Compound	Case	Functional	Remark	ΔE_rxn (separated reactants → adsorbed products) [eV]	Overall energy change of reaction from isolated reactants to isolated products [eV]	ΔE_des (gaseous product) [eV]
amorphous TiO2 with 4.1 OH/nm²	reaction O-H* + MoO2Br2 → O-MoO2Br* + HBr, 1.46 nm² of surface per supercell	optB88-vdW//r2SCAN+rVV10	not checked against measurements; one patch of a glass that a learned potential made	-0.96	-0.47	0.49